Crystal & Symmetry & Theory & Bandgap calculated with spin–orbit coupling (SOC) [eV] \\
\hline
Au8TiZn2 & C2/m & r²SCAN & 0.00 \\
C6H11AlCl2O & P-1 & HSE06 & 7.34 \\
Au8GaMn2 & C2/m & r²SCAN & 0.00 \\
Sb5Sr3 & P-1 & HSE06 & 0.00 \\
Ac3O8Rb4Y & R-3m & HSE06 & 3.89 \\
Fe3Si5Yb2 & P4/mnc & r²SCAN & 0.00 \\
ScPdPt6 & P4/mmm & r²SCAN & 0.00 \\
FeIrTi4 & P4/mmm & r²SCAN & 0.00 \\
InPd6Sb & P-6m2 & r²SCAN & 0.00 \\
In2IrPd3Y2 & P3m1 & r²SCAN & 0.00 \\
AgCuIn10S16 & P-4m2 & HSE06 & 0.91 \\
BaIrLaSr2 & P4/mmm & r²SCAN & 0.00 \\
AlGaPt4Sc2 & P-3m1 & r²SCAN & 0.00 \\
Hf3Ir2Mn & Cmmm & r²SCAN & 0.00 \\
Sr2CaPd6Pt3 & R-3m & r²SCAN & 0.00 \\
Hg2Pt3S6Sn & P-3m1 & HSE06 & 0.00 \\